Computed values

When trigonal Fe2Ni9Sb [No. 164] (double counting: fixed, bands: r2scan, kelvin: 600) is calculated with r2SCAN+DMFT at 600 K with a fixed double counting, paramagnetic, with an assumed rate for phonons (remark: sensitive to the assumed scattering), the thermopower at 600 K from DMFT is 15.4 μV/K.